Simulation summary

1. MnGa<sub>2</sub>Sn<sub>6</sub> (P-62m): r²SCAN (remark: not the ground state; without LO-TO splitting) highest-frequency Γ mode without LO–TO splitting 164 cm⁻¹
2. TiHf<sub>3</sub>Mo<sub>2</sub>C<sub>3</sub> (P3m1): r²SCAN density of electronic states g(E) within roughly 0.2 eV on either side of the Fermi level 0.829 states/eV per atom
3. SrCdF4 (I41/a), on the lattice of SrZnF4: GGA-PBEsol static k value 10.8
4. Rb<sub>2</sub>AuBr (R3m): r²SCAN enthalpy of formation -1.15 eV per atom
5. monoclinic AlNbO4 (C2/m): HSE06+BSE electron–hole binding energy of the lowest direct excitonic state 1.078 eV, E<sub>X</sub> (lowest bright state) 4.436 eV, refractive index n at 589 nm with electron-hole interaction 2.084
6. ScAlB<sub>4</sub> (P6/mmm), (2,2) superlattice: mBEEF calculated energy gap 0.00 eV
7. Sc<sub>2</sub>InAlN<sub>4</sub> (R3m), +0.75% (0001) biaxial strain: GGA-PBEsol calculated energy gap 0.93 eV
8. La<sub>3</sub>O<sub>4</sub>I (P4/mmm): r²SCAN+D3(BJ)-ATM calculated minimum vertical band gap 3.296 eV
9. In<sub>5</sub>GaP<sub>2</sub>Bi<sub>4</sub> (C2): GGA-PBEsol frequency of the lowest Γ-point optical mode (negative values denote imaginary frequencies) 22.68 cm⁻¹
10. Cs<sub>3</sub>KLi<sub>2</sub>P<sub>2</sub> (Pm): HSE calculated energy gap 1.64 eV
11. VFeRhPt (Pmmm), +1% strain applied along the [001] axis: TM (remark: doubtful) density of electronic states g(E) within roughly 0.2 eV on either side of the Fermi level 0.514 states/eV per atom, Fermi-surface average of v<sub>F</sub> 3.700 10⁵ m/s, near-E<sub>F</sub> spin polarization -73.39 %, largest on-site spin moment 2.763 μB
12. Cs<sub>2</sub>TlInBr<sub>4</sub> (P2/m): GGA-PBEsol incompressibility 17 GPa
13. TiNiSi (P6<sub>3</sub>mc): PET-OMat-S (machine-learned potential) C<sub>44</sub> 104.9 GPa, Hill-averaged Poisson ratio 0.262, longitudinal acoustic velocity (polycrystalline average) 7.170 km s⁻¹, transverse acoustic velocity v<sub>T</sub> in polycrystalline form 4.069 km s⁻¹, elastic Debye temperature θ<sub>D</sub> 566.0 K
14. Sr2TeH2 (I4/mmm): r²SCAN (remark: doubtful) electron effective mass m* 0.42 m0
15. silver aluminum telluride (P3m1): r²SCAN (remark: doubtful) average ε<sub>∞</sub> 11.81, mean long-wavelength refractive index 3.437
16. PbCd4SeTe4 (R3m): r²SCAN hole effective mass (harmonic mean over directions) 0.360 m0
17. Sr<sub>2</sub>AgAuAsPO<sub>8</sub> (Amm2): GGA-PBEsol electron effective mass m* 0.41 m0
18. Zn<sub>2</sub>CuAl (Cmmm): PET-OMat-S (machine-learned potential) enthalpy of formation -0.03 eV per atom
19. Cs2AuAs (Cmcm): HSE (remark: without LO-TO splitting) highest-frequency Γ mode without LO–TO splitting 199 cm⁻¹
20. Tl<sub>3</sub>TeBr (C2/m), +1.5% (100) biaxial strain: WC calculated minimum vertical band gap 0.542 eV
21. SrPb3S4 (R-3m): DFT-LDA atomic volume 25.4 Å^3/atom
22. Sn<sub>2</sub>S<sub>3</sub>Se (Ima2): DFT-LDA atomic volume 23.1 Å^3/atom
23. Au<sub>2</sub>HgSiSSe<sub>3</sub> (Cm): GGA-PBEsol (remark: doubtful: it relaxed to a cell whose proportions differ from the given one's by over 8%) enthalpy of formation -0.16 eV per atom
24. vacancy-ordered double perovskite Rb2PbCl6 (Fm-3m), on the lattice of Rb2PoCl6: HISS calculated energy gap 2.99 eV